crystal & system & method & remark & result \\
\hline
gas-phase ligand exchange TaCp(CO)4 + AlH3 → TaH(CO)4 + AlH2Cp & - & ωB97M-V//ωB97X-D3(BJ) & not checked against measurements & reaction enthalpy at 298 K 232.9 kJ/mol; Gibbs energy of reaction at 100 °C and 1 bar 218.4 kJ/mol; Gibbs energy of reaction at 200 °C and 1 bar 213.6 kJ/mol; Gibbs energy of reaction at 300 °C and 1 bar 208.6 kJ/mol; Gibbs energy of reaction at 400 °C and 1 bar 203.4 kJ/mol \\
the gas-phase ligand exchange RuH3(O)F + SiH4 → RuH4(O) + SiH3F & - & r2SCAN-D4//ωB97X-D3(BJ) & not checked against measurements; a species has a lower, rearranged form & reaction enthalpy at 298 K -132.0 kJ/mol \\
the gas-phase protolysis InClI2 + HI → InI3 + HCl & - & PBE0-D3(BJ)//ωB97X-D3(BJ) & - & reaction enthalpy at 298 K -31.7 kJ/mol \\
Ru(cymene)(tmm) + CH$_3$ → Ru(cyclo[C(CH(CH$_3$)$_2$)CHCHC(CH$_2$)CHCH])(tmm) + CH$_4$ in the gas phase & cymene: p-cymene, tmm: trimethylenemethane & r2SCAN-D4//ωB97X-D3(BJ) & the same calculation in ωB97M-V missed its lab check on transition metals' reaction enthalpies & reaction enthalpy at 298 K -63.3 kJ/mol \\